Calculated properties

H3PO4-mediated Al–O bond scission in the Al2O3 model cluster Al(OH)2(H2O)-OAl(OH)2(H2O) in water, 3 added explicit waters, c(etchant) = 1 mol/L, via initial addition of the new group to the metal by r2SCAN-D4/SMD//B3LYP-D4 (remark: this method missed its lab check; the change with temperature is unreliable; the metal has fewer neighbors than in many solids, so may react far more easily than its film; the metal may hold too few waters; ωB97M-V's barriers on metals are below measured ones; forms with a further bridge, which can be much lower, were left out) => log₁₀(k_TST/s⁻¹) per bond (80 °C, [etchant] = 1 M) 5.7, log₁₀(k_TST/s⁻¹) per bond (160 °C, [etchant] = 1 M) 7.1
Hf(NEtMe)4 adsorbed on hydroxylated hexagonal La2O3(0001), with 10.0 OH per nm², coverage 0.83 × 10¹⁴ cm⁻², molecular state by r2SCAN+rVV10 (remark: one of several forms of this termination; the surface is metastable, as it has a lower form; a bond of the surface opens) => slab deformation energy 0.74 eV, adsorbate contribution to the deformation energy 0.98 eV, interaction energy of the strained adsorbate and surface in the distortion/interaction analysis -3.53 eV, E_ads,nl (nonlocal dispersion part of the adsorption energy) -0.94 eV